Computed values

When the RuH(PF$_{2}$)$_{2}$(PF$_{3}$) adsorbate on Ru(0001) is calculated with RPBE//rev-vdW-DF2 (remark: the same calculation in rev-vdW-DF2 missed its lab check), the E$_{f}$ (vs. Ru(s), HF(g), PH$_{3}$(g), H$_{2}$(g)) is -5.60 eV. We ran LDA on hexagonal wurtzite ZnO containing magnesium on 25% of cation sites, arranged as whole columns along [0001] (fully relaxed Zn$_{36}$Mg$_{12}$O$_{48}$ supercell, single-domain) (remark: not checked against measurements) and found that its e33 is 1.39 C m⁻², its e31 is -0.67 C m⁻², its e15 is -0.51 C m⁻² and its e31,f is -1.42 C m⁻². When Co/Si-terminated CoSi(100) with adsorbed CH$_{4}$ is calculated with rev-vdW-DF2 (remark: this method missed its lab check on binding energies), the harmonic Gibbs free energy of adsorption at 10 Pa and 200 °C is 0.68 eV, the harmonic Gibbs free energy of adsorption at 10 Pa and 300 °C is 0.85 eV and the harmonic Gibbs free energy of adsorption at 10 Pa and 400 °C is 1.03 eV. We ran r2SCAN+rVV10//rev-vdW-DF2 on *CH$_{3}$CHCHCCH → *CH$_{3}$CCHCCH + *H over Mo(321) (remark: not checked against measurements) and found that its reaction energy relative to isolated adsorbed species, without coadsorbate interactions is -0.67 eV. We ran RPBE on r2SCAN+rVV10 geometries on the short-circuited Al/KNbO$_{3}$/Al heterostructure (tetragonal P4mm film, all layers (001)-oriented) (16 cation planes thick, ending in NbO2 below and KO above, fcc Al strained to fit the film, abrupt single-domain model) (remark: not checked against measurements; an electrode reconstructed; sensitive to the k-mesh; carriers spilled into the film in r2SCAN+rVV10, so barriers and fields reflect a pinned band edge, not the interface) and found that its interface-averaged electron Schottky barrier in the up-polarized state minus that in the down-polarized state is -0.13 eV. We ran ωB97M-V/SMD//B3LYP-D4 on the first transition state in the aqueous cleavage of the Si-Si bond of SiH2(OH)-Si(SiH3)2GeH3 (a cluster model of SiGe) by F⁻ (3 further explicit waters, etchant at 1 mol/L, associative path; at this point: Si-F forms) and found that its bond order (Wiberg) of the Si–Si linkage to the departing fragment is 0.91, its IAO charge on the central Si atom is 0.95 e, its charge of the departing Si atom in the intrinsic atomic orbital basis is -0.18 e and its bond order (Wiberg) of the nascent Si–F bond is 0.20. We ran r2SCAN+rVV10 on the reaction Si-H + H2 → Si-H + H2 of one molecule with one Si-H bond in hydrogenated amorphous silicon carbon nitride (SiCN:H) with 39 at.% H (model composition Si$_{36}$N$_{22}$C$_{28}$H$_{54}$) (reaction at Si having 1 Si–H, 1 Si–N and 2 Si–C bonds, cleaving a representative 1.5 Å bond to H that is coordinated to 1 Si) (remark: the glass is a bond-switching model; other bonds change too) and found that its zero-point energy correction to the transition-state energy relative to the free gas and the empty glass is 0.08 eV. We ran r2SCAN+rVV10//rev-vdW-DF2 on the reaction Mo(OH)* → MoO* + H* on Si-terminated hexagonal MoSi2(10-11) (remark: the same calculation in rev-vdW-DF2 missed its lab check) and found that its activation barrier relative to the adsorbed reactant is 1.01 eV. When the 12 O atoms (those within 4 Å of the defect) at an O vacancy (charge +2; the missing O was bonded to 2 In and 2 Ga; nearest metals Ga at 2.0 Å, Ga at 2.3 Å, In at 2.5 Å, In at 2.5 Å and Ga at 3.0 Å) in amorphous phase of InGaZnO$_{4}$ (3 K/ps quench) is calculated with r2SCAN (remark: not checked against measurements; a learned potential made the glass; without the cell's charged background, about 0.2 eV higher per unit of positive charge), the initial-state ⟨E$_{B}$(defect) − E$_{B}$(no defect)⟩ for the O 1s level of the same atoms is 0.26 eV. When the reaction Hf(CH3NCH2)(N(CH3)2)* → Hf(N(CH3)2)* + CH3NCH2* on Hf/N-terminated HfN(100) is calculated with harmonic transition-state theory on rev-vdW-DF2 (remark: this method missed its lab check on barriers; the program warned about an electronic state; the saddle has no imaginary mode on a rigid slab), the decadic logarithm of the forward rate coefficient in s⁻¹ at 200 °C is -6.1, the decadic logarithm of the forward rate coefficient in s⁻¹ at 300 °C is -2.9, the decadic logarithm of the forward rate coefficient in s⁻¹ at 400 °C is -0.6 and the log10 of the reverse rate constant in s⁻¹ at 300 °C, per site at unit coverages is 8.8. We ran rev-vdW-DF2 on a freestanding 2H-phase MoS$_{2}$ monolayer with two neighboring S vacancies in the same S plane (remark: not checked against measurements) and found that its association energy (neutral defects, > 0 is attractive) is 0.04 eV. When Pd on Al's site in alpha-Al2O3 in R-3c (charge +1, no free-carrier scattering, 1e20 defects/cm³) is calculated with r2SCAN + T-matrix and Boltzmann transport (remark: this method missed its lab check on dopants that give free carriers; the defect's scattering is probably a little low), the κ$_{lat}$ perpendicular to c at 300 K is 30.8 W/mK and the lattice contribution to the thermal conductivity in the c direction at 300 K is 31.7 W/mK.